Simulation summary

compound	case	functional	remark	result
substitutional N at the O site in a-InGaZnO with In:Ga:Zn = 2:1:1	at an O site originally bonded to Ga at 1.84 Å, Zn at 1.86 Å, In at 2.14 Å, Fermi level at the conduction band minimum, against ½N2 and ½O2	HISS	a learned potential made the glass; not checked against measurements, and a related check on crystals missed; one site in one model	defect formation energy E^f[X^q] for q = -1 3.61 eV
gas-phase reaction OsCp2 + H2O → OsCp(OH) + CpH	-	transition-state theory on r2SCAN-D4//PBE0-D3(BJ)	not checked against measurements; the saddle lies below the separated products; the barrier from the reactants' complex may be much higher	lg(k′/s⁻¹) at 200 °C and 100 Pa coreactant partial pressure, pseudo-first-order -16.8; lg(k′/s⁻¹) at 300 °C and 100 Pa coreactant partial pressure, pseudo-first-order -13.2; lg(k′/s⁻¹) at 400 °C and 100 Pa coreactant partial pressure, pseudo-first-order -10.7